DFT results

Within hybrid DFT (HSE06), cobaltomenite (CoSeO3·2H2O) is found to have a highest Co on-site moment magnitude within atom-centered spheres of 2.63 Bohr magnetons.
orthorhombic strontium silver iron oxide (Sr$_3$AgFe$_2$O$_8$) (space group Pmm2, no. 25) was studied in hybrid DFT (HSE06), where its highest Fe on-site moment magnitude within atom-centered spheres equals 3.61 Bohr magnetons.
Within hybrid DFT (HSE06), monoclinic barium cerium chloride (BaCeCl$_4$) (space group C2/c, no. 15) is found to have a highest Ce on-site moment magnitude within atom-centered spheres of 1.03 Bohr magnetons.
Within hybrid DFT (HSE06), Mn7Sb10O18Br8 (space group P-1) is found to have a highest Mn on-site moment magnitude within atom-centered spheres of 4.22 Bohr magnetons.
Within hybrid DFT (HSE06), monoclinic strontium vanadium iodide (SrVI$_4$) (space group C2/m, no. 12) is found to have a highest V on-site moment magnitude within atom-centered spheres of 2.73 Bohr magnetons.
rhombohedral ZnSr$_2$SbO$_6$ (space group R$\bar{3}$, no. 148) was studied in hybrid DFT (HSE06), where its highest O on-site moment magnitude within atom-centered spheres equals 0.16 Bohr magnetons.
Cs2CrCl4 (space group I4/mmm) was studied in hybrid DFT (HSE06), where its highest Cr on-site moment magnitude within atom-centered spheres equals 3.49 Bohr magnetons.
Within hybrid DFT (HSE06), rhombohedral CeY$_3$B$_4$O$_{12}$ (space group R32, no. 155) is found to have a highest Ce on-site moment magnitude within atom-centered spheres of 0.96 Bohr magnetons.
Within hybrid DFT (HSE06), monoclinic sodium zinc indium fluoride (Na$_2$ZnInF$_8$) (space group P2/m, no. 10) is found to have a highest Zn on-site moment magnitude within atom-centered spheres of 0.31 Bohr magnetons and a highest F on-site moment magnitude within atom-centered spheres of 0.22 Bohr magnetons.
Within hybrid DFT (HSE06), Fe2H2Br7 (space group P1) is found to have a highest Fe on-site moment magnitude within atom-centered spheres of 3.88 Bohr magnetons and a highest Br on-site moment magnitude within atom-centered spheres of 0.18 Bohr magnetons.
CsInVCl6 (space group P312) was studied in hybrid DFT (HSE06), where its highest V on-site moment magnitude within atom-centered spheres equals 2.49 Bohr magnetons.
triclinic potassium tin vanadium fluoride (KSn$_2$VF$_8$) (space group P$\bar{1}$, no. 2) was studied in hybrid DFT (HSE06), where its highest V on-site moment magnitude within atom-centered spheres equals 1.52 Bohr magnetons.
Within hybrid DFT (HSE06), monoclinic sodium calcium iridium chloride (Na$_2$CaIrCl$_8$) (space group P2/m, no. 10) is found to have a highest Ir on-site moment magnitude within atom-centered spheres of 0.57 Bohr magnetons.
Ce6TaO12 (space group R-3) was studied in hybrid DFT (HSE06), where its highest Ce on-site moment magnitude within atom-centered spheres equals 0.78 Bohr magnetons.
monoclinic manganese vanadium bromide (Mn$_2$VBr$_6$) (space group C2/m, no. 12) was studied in hybrid DFT (HSE06), where its highest Mn on-site moment magnitude within atom-centered spheres equals 4.55 Bohr magnetons and its highest V on-site moment magnitude within atom-centered spheres equals 2.59 Bohr magnetons.
Within hybrid DFT (HSE06), orthorhombic VO$_2$ (vanadium(IV) oxide) (space group Pnma, no. 62) is found to have a highest V on-site moment magnitude within atom-centered spheres of 0.74 Bohr magnetons.